DFT results

BaCaB4C4 (space group P4/nbm) (ion: Ba, by: vacancy, directions: 1) was studied in a learned potential (on structures that it relaxed and DFT didn't), where its Ba vacancy migration barrier along the lowest-energy path (machine-learning potential) equals 1.13 eV.